Computed values

r2SCAN+rVV10 predicts that CsNaSb2 [Pnma] has a ⟨V_Bader⟩(Cs) of 39.9 Å^3, a ⟨V_Bader⟩(Na) of 11.6 Å^3 and a ⟨V_Bader⟩(Sb) of 49.7 Å^3.
DFT (r2SCAN) gives Ni12Sn3Te [P4/mmm] a ⟨V_Bader⟩(Ni) of 11.6 Å^3, a ⟨V_Bader⟩(Sn) of 14.8 Å^3 and a ⟨V_Bader⟩(Te) of 17.5 Å^3.
r2SCAN+rVV10 gives triclinic C14H10Hg2S2 [P-1] a ⟨V_Bader⟩(Hg) of 26.9 Å^3, a ⟨V_Bader⟩(C) of 12.1 Å^3, a ⟨V_Bader⟩(H) of 6.3 Å^3 and a ⟨V_Bader⟩(S) of 23.8 Å^3.
DFT (r2SCAN) gives Sc8CoZn2 [C2/m] a ⟨V_Bader⟩(Sc) of 15.0 Å^3, a ⟨V_Bader⟩(Co) of 38.3 Å^3 and a ⟨V_Bader⟩(Zn) of 34.9 Å^3.
DFT (r2SCAN) predicts that L12 Pd3Au [Pm-3m] has a ⟨V_Bader⟩(Pd) of 15.0 Å^3 and a ⟨V_Bader⟩(Au) of 17.2 Å^3.
DFT (r2SCAN) predicts that Y3Pd5Al [Imma] has a ⟨V_Bader⟩(Y) of 15.2 Å^3, a ⟨V_Bader⟩(Pd) of 24.1 Å^3 and a ⟨V_Bader⟩(Al) of 7.6 Å^3.
DFT (r2SCAN) gives tetragonal Sc3CoNi2 [P4/mmm] a ⟨V_Bader⟩(Sc) of 10.8 Å^3, a ⟨V_Bader⟩(Co) of 20.4 Å^3 and a ⟨V_Bader⟩(Ni) of 20.4 Å^3.
DFT (r2SCAN) predicts that damiaoite (PtIn2) has a ⟨V_Bader⟩(Pt) of 25.8 Å^3 and a ⟨V_Bader⟩(In) of 19.9 Å^3.
r2SCAN+rVV10 gives monoclinic C6H14CuN2O6 [P2_1] a ⟨V_Bader⟩(N) of 12.3 Å^3, a ⟨V_Bader⟩(H) of 4.3 Å^3, a ⟨V_Bader⟩(Cu) of 11.3 Å^3, a ⟨V_Bader⟩(C) of 6.6 Å^3 and a ⟨V_Bader⟩(O) of 16.3 Å^3.
r2SCAN+rVV10 gives monoclinic C12H16N2O4S [C2] a ⟨V_Bader⟩(C) of 11.6 Å^3, a ⟨V_Bader⟩(H) of 5.1 Å^3, a ⟨V_Bader⟩(O) of 16.7 Å^3, a ⟨V_Bader⟩(N) of 12.6 Å^3 and a ⟨V_Bader⟩(S) of 3.6 Å^3.
r2SCAN+rVV10 predicts that Sn2(BF4)F3 [Pnma] has a ⟨V_Bader⟩(Sn) of 23.4 Å^3, a ⟨V_Bader⟩(B) of 1.0 Å^3 and a ⟨V_Bader⟩(F) of 14.9 Å^3.
DFT (r2SCAN) predicts that monoclinic VRh2Pt8 [C2/m] has a ⟨V_Bader⟩(V) of 8.8 Å^3, a ⟨V_Bader⟩(Rh) of 13.7 Å^3 and a ⟨V_Bader⟩(Pt) of 15.9 Å^3.